Compound	Symmetry	System	Method	Theoretical bandgap energy [eV]
GeSnTe$_2$	P4/mmm	under +4.5% shear between [001] and [110]	WC	0.00
Sr$_2$La$_2$NiW$_2$O$_{12}$	R$\bar{3}$m	at p = 10 GPa	PBEsol	1.27
C26H16O2	P21/c	at 1.5 GPa	SCAN0	3.21
C$_{28}$H$_{16}$N$_2$	C2/c	at p = 1.5 GPa	r²SCAN+D3(BJ)	1.53
VS	I4$_1$md	-	HSE12s	0.00
BSe	Fmm2	-	CAM-B3LYP	5.83
C7H5I2NO2	P-1	-	vdW-DF3-opt1	2.55
As$_4$N$_6$O	Pnnm	cell parameters taken from P$_4$N$_6$O	HSE06	3.68
GdYO$_4$	C2/m	C2/m-ordered, unlike-pair fraction 64%	PBEsol	2.78
HgN$_6$	P2$_1$/c	biaxially strained by -1.5% in the (100) plane	HSE06+D3(BJ)	3.63
B$_4$AlP$_3$Sb$_2$	Imm2	-	HSE06	0.00
CoZr$_4$N$_5$	I4/m	ferromagnetically ordered	OFR2	0.00